Calculated properties

Q: What does r²SCAN give for Ni2CuB2 (P4/mbm)?
A: The bare intraband plasma frequency ħω_p is 4.89 eV, the lowest of the three principal unscreened plasma energies is 4.22 eV, the position of the lowest plasmon resonance is 15.34 eV, the solar absorptivity of the opaque material is 43 %, the visible light transmission (VLT) through a 10 nm film is 29 % and the width of the hyperbolic region is 0.00 eV.

Q: What does HSE06 give for Ba6Au2N (P2_1/c)?
A: The calculated band-gap energy is 0.0 eV.

Q: What does r²SCAN give for Am2CmN3 (P-3m1)?
A: The site-projected magnetic moment of Am is 5.62 μ_B and the Cm magnetic moment is 6.49 μ_B.

Q: What does r2SCAN + SOC give for Co2Ni3 (Fdd2)?
A: The orbital moment per Co atom (M ∥ a) is 0.071 μ_B and the Co orbital moment for magnetization along the b axis is 0.075 μ_B.